compound & space group & case & expt. & theory & theoretical Eg [eV] \\
\hline
BaSe & Fm-3m & on the lattice of BaTe & unstrained BaSe (cubic): band gap = 3.6 eV (70 K, direct) & HSE06@PBE & 3.02 \\